Within RPBE//rev-vdW-DF2, COOH adsorbed on Ru(0001) precovered with 1.3 (Cp) per nm² (1.59 nm² cell) (remark: the same calculation in rev-vdW-DF2 missed its lab check on clean surfaces) is found to have a formation energy taking H2O(g), CH4(g) and H2(g) as reference states of 1.97 eV.